At the r²SCAN molecular dynamics level, the recoil ejection of Si(SiH)F2 from the surface of H-terminated Si(111) (one H per surface Si) after addition of 1.7 HF per nm² (one run with Si(SiH)F2 recoiling as a unit at an initial 24.88 eV along the outward normal, bound to the surface by 3 Si–Si bonds, its Si starting 2.98 Å below the uppermost atom, 1.15 nm² supercell at 0 K) shows a kinetic energy of the Si(SiH)F2 along the normal (at 7.59 fs) of 23.98 eV, a kinetic energy of the Si(SiH)F2 along the normal (at 15.17 fs) of 21.81 eV, a kinetic energy of the Si(SiH)F2 along the normal (at 22.83 fs) of 19.40 eV, a kinetic energy of the Si(SiH)F2 along the normal (at 30.54 fs) of 17.27 eV, a kinetic energy of the Si(SiH)F2 along the normal (at 39.55 fs) of 15.98 eV and a kinetic energy of the Si(SiH)F2 along the normal (at 48.66 fs) of 15.03 eV.